a-InGaZnO4 (cooling rate 270 K/ps), Ga atom (bonded to 4 O; 3.83 Å from the defect) at an O vacancy holding two H (charge 0; as two H on metals; the missing O was bonded to 2 In and 1 Ga; nearest metals Ga at 1.8 Å, In at 2.3 Å, Zn at 2.8 Å, In at 2.9 Å and Zn at 3.5 Å) by LAK on r²SCAN geometries (remark: such values missed their lab check; a learned potential made the glass; includes a lasting rearrangement of the glass) -> gallium-71 quadrupolar coupling C_Q -18.0 MHz